r2SCAN run on BaCa₃Zn₂(001) surface (P4mm), Ba-terminated, with Zn beneath finished: vacuum work function = 2.61 eV
r2SCAN run on Pd₅Ge(110) surface (C2/m), Pd-terminated, with Pd and Ge beneath finished: vacuum work function = 4.98 eV
r2SCAN run on Ta₂Au(001) surface (P4₂/mnm), terminated by a half-occupied layer of Ta, with Ta₆Au₅ beneath finished: vacuum work function = 4.27 eV
r2SCAN run on Y₃Ni₆Ga₂(211) surface (Im3̄m), Y-terminated, with Ni (out of 3 Ni), Ni₆Ga (out of Ni₆Ga₂) and 2 Y beneath finished: vacuum work function = 3.30 eV